Within SevenNet-l3i5 (machine-learned potential), HfO6Ti2 (C222) is found to have a minimum optical phonon frequency ω_min at the Γ point (imaginary modes negative) of 17.78 cm⁻¹.